Computed values

Within HSE06, the (001) surface of VNiGe [Pnma] (14.0 Å film) is found to have a density of states within about 0.2 eV of the Fermi level of 0.478 states/eV per atom.